Computed values

r2SCAN ΔSCF on r2SCAN+rVV10 geometries run on hydroxylated monoclinic HfO2(-111) surface (2.3 terminal OH/nm², 2.3 bridging OH/nm²), surface Hf atom (bonded to 6 O, and to O of the adsorbate; 1.6 Å below the adsorbate-free surface's top heavy atom; one of 3 alike) beside intact adsorbed W(CO)6, coverage 0.76 per nm² (remark: its lab check passed, but had no case like this; its calibration, in a metal, may not carry over; a bond of the surface opens; less sure for a transition metal in a compound) finished: Hf 4f7/2 core-electron binding energy (CEBE) from the adsorbate-free substrate's vacuum level on a scale anchored to one measured line = 21.41 eV